Computed values

Formula, System, Functional, Ge-Si distance at the transition state (a bond that the reaction forms) [Å], Ge-H distance at the transition state (a bond that the reaction forms) [Å], Si-H distance at the transition state (a bond that the reaction breaks) [Å], Lower bound on the transition state's imaginary frequency [cm-1]
hydrogen-terminated Si(001)-2×1 surface, "reaction GeCl2(g) + H* → GeHCl2* (insertion in a surface bond) at a surface Si atom, 2.36 nm² surface cell", r2SCAN+rVV10, 2.45, 1.71, 1.87, 249